Calculated properties

## TaCu3SeS2Te in Cm
GGA-PBEsol results
remark: doubtful
mean electron effective mass: 1.06 electron masses

## SbScF6 in R-3
GGA-PBEsol results
computed smallest direct gap: 4.319 eV

## Cd2HgTe3 (cadmium mercury telluride) in Imm2
revTPSS results
computed smallest direct gap: 0.352 eV

## CrVNb4C2N4 in Cm, (100) plane strained biaxially by -3%
PET-OMAD-S (machine-learned potential) results
lowest optical phonon at the zone centre (negative if imaginary): 180.8 cm⁻¹

## Al4PAs2Sb in I-42m
GFN1-xTB (tight binding) results
remark: without LO-TO splitting
highest zone-center phonon frequency: 416 cm⁻¹

## AuSn2 in Pnnm, +4.5% biaxial strain in the (010) plane
rev-vdW-DF2 results
remark: doubtful: it relaxed to a cell whose proportions differ from the given one's by over 8%; without LO-TO splitting
highest zone-center phonon frequency: 148 cm⁻¹

## FrAsN2 in Fd-3m
r²SCAN results
volume: 17.2 Å³ per atom

## BaSn2S3 (barium tin sulfide) in C2/c
PET-OMat-S (machine-learned potential) results
lowest optical phonon at the zone centre (negative if imaginary): 28.75 cm⁻¹
mean lattice thermal conductivity at 300 K: 0.768 W/(m K)
mean lattice thermal conductivity at 300 K with a single isotope of each element: 0.772 W/(m K)